First-principles data

Zr2TaSiC4 [P3m1, No. 156]; rev-vdW-DF2; density of states within about 0.2 eV of the Fermi energy 0.387 states/eV per atom
Ta3InC [Cmcm, No. 63]; r2SCAN; density of states within about 0.2 eV of the Fermi energy 0.366 states/eV per atom
SrLaPt2Sb2 [P-3m1]; r2SCAN; density of states within about 0.2 eV of the Fermi energy 0.315 states/eV per atom
EuMn2P2 [P-3m1, No. 164]; PBEsol+U+SOC; density of states within about 0.2 eV of the Fermi energy 0.643 states/eV per atom; maximum local spin moment 6.607 μ_B; magnitude of the largest atomic orbital magnetic moment 0.123 μ_B
HfMoS3Te [P3m1, No. 156], under 0.5 GPa; LDA (VWN); density of states within about 0.2 eV of the Fermi energy 0.614 states/eV per atom
W3Mo5 [Im-3m, No. 229]; mBEEF; density of states within about 0.2 eV of the Fermi energy 0.496 states/eV per atom
W2TiSi2C5 [R3m, No. 160], uniaxial strain ε = +1% along [0001]; r2SCAN; density of states within about 0.2 eV of the Fermi energy 0.331 states/eV per atom; total energy per atom referenced to zero strain 1.253 meV atom⁻¹; axial stress under uniaxial loading (tensile positive) 3.513 GPa
Cu3Au-type Pt3Sn; rev-vdW-DF2; density of states within about 0.2 eV of the Fermi energy 0.327 states/eV per atom; average Fermi velocity 2.958 10⁵ m/s
Hf3RuCd2 [P4/mmm, No. 123]; r²SCAN+D3(BJ); density of states within about 0.2 eV of the Fermi energy 0.620 states/eV per atom
PtAu3 [C2/m], +2.4% biaxial strain in the (001) plane; SG4 (remark: doubtful: the average over energy may be far from the value at the Fermi level itself, and can even change the other way); density of states within about 0.2 eV of the Fermi energy 0.389 states/eV per atom
TiHf3B4 [Pmm2, No. 25]; HSE06; density of states within about 0.2 eV of the Fermi energy 0.356 states/eV per atom; VRH shear modulus G 185.7 GPa; Young's modulus (Voigt–Reuss–Hill average) 429.5 GPa; νH 0.156; longitudinal wave velocity of the polycrystalline aggregate 6.580 km/s; S-wave velocity of the polycrystalline material 4.200 km/s
Y2AlSi2 [Immm], +1% biaxial strain in the (001) plane; HSE06; density of states within about 0.2 eV of the Fermi energy 0.394 states/eV per atom; total energy per atom referenced to zero strain 2.169 meV atom⁻¹; mean in-plane stress σ∥ (positive = tensile) 1.642 GPa
chromium nitride [P-6m2, No. 187], fixed MoN cell; WC; density of states within about 0.2 eV of the Fermi energy 1.016 states/eV per atom; average Fermi velocity 2.330 10⁵ m/s; spin polarization near EF 37.07 %; maximum local spin moment 0.789 μ_B [measured: unstrained CrN (phase not stated): ordered moment 2.36 μB (for Cr, 4.2 K, low-temperature distorted phase, neutron diffraction)]
HfNbPtS6 [P3m1, No. 156]; HSE06; density of states within about 0.2 eV of the Fermi energy 0.184 states/eV per atom
Ba4AgAs [P2/m]; SOGGA; density of states within about 0.2 eV of the Fermi energy 1.070 states/eV per atom
Ta6AlSi [Pm-3, No. 200]; BEEF-vdW; density of states within about 0.2 eV of the Fermi energy 1.274 states/eV per atom
MgY3O [Pm-3m, No. 221]; HSE06 (remark: doubtful); density of states within about 0.2 eV of the Fermi energy 0.351 states/eV per atom
CdZnPb2Bi4 [I-4]; HSE06; density of states within about 0.2 eV of the Fermi energy 0.111 states/eV per atom
ScHf2N3 [P-3m1]; r²SCAN+SOC; density of states within about 0.2 eV of the Fermi energy 0.247 states/eV per atom
In2Al2N3Sb [Pmm2, No. 25]; HSE06; density of states within about 0.2 eV of the Fermi energy 0.138 states/eV per atom
Ba2Cd2P2O [I4/mmm], on the lattice of Ba2Sr2P2O; SCAN; density of states within about 0.2 eV of the Fermi energy 0.237 states/eV per atom
MgHf2C [P6_3/mmc, No. 194], fixed MgTi2C cell; revTPSS; density of states within about 0.2 eV of the Fermi energy 0.757 states/eV per atom
Zr2PdSb3 [P-4m2, No. 115], biaxially strained by +3% in the (001) plane; LDA+SOC; density of states within about 0.2 eV of the Fermi energy 0.557 states/eV per atom
Y2Hf2GeSi [P4mm, No. 99], fixed Y2Ti2GeSi cell; PBEsol; density of states within about 0.2 eV of the Fermi energy 0.861 states/eV per atom; Drude plasma energy ħω_p averaged over directions 3.303 eV; bare c-axis plasma frequency ωp,c 2.099 eV; directionally averaged resistivity–mean free path product 14.83 10⁻¹⁶ Ω m²; ρλ figure of merit for basal-plane transport 11.72 10⁻¹⁶ Ω m²; ρλ figure of merit for c-axis transport 31.61 10⁻¹⁶ Ω m²
RuNiGaSi [Pmmm, No. 47]; PBEsol; density of states within about 0.2 eV of the Fermi energy 0.531 states/eV per atom; average Fermi velocity 3.946 10⁵ m/s; Drude plasma energy ħω_p averaged over directions 5.068 eV; directionally averaged resistivity–mean free path product 10.00 10⁻¹⁶ Ω m²
Ti3Pt5 [P4/mmm, No. 123]; r²SCAN+SOC; density of states within about 0.2 eV of the Fermi energy 0.455 states/eV per atom
Ca2YS3 [P-3m1, No. 164]; PBEsol; density of states within about 0.2 eV of the Fermi energy 0.215 states/eV per atom
Pb4CGe3 [P-4m2, No. 115], biaxially strained by -1.5% in the (001) plane; PBEsol; density of states within about 0.2 eV of the Fermi energy 0.241 states/eV per atom; total energy per atom referenced to zero strain 2.175 meV atom⁻¹; mean in-plane stress σ∥ (positive = tensile) -0.867 GPa
Hf3Sn [Pm-3n, No. 223]; SCAN+rVV10; density of states within about 0.2 eV of the Fermi energy 1.146 states/eV per atom
TaNi6In [P-6m2, No. 187]; HSE06; density of states within about 0.2 eV of the Fermi energy 0.305 states/eV per atom
ScIr3 [Pm-3m, No. 221], fixed TiIr3 cell; HSEsol; density of states within about 0.2 eV of the Fermi energy 0.751 states/eV per atom; average Fermi velocity 4.903 10⁵ m/s
TiRhCuSi2 [I-4m2, No. 119]; HSE12; density of states within about 0.2 eV of the Fermi energy 0.284 states/eV per atom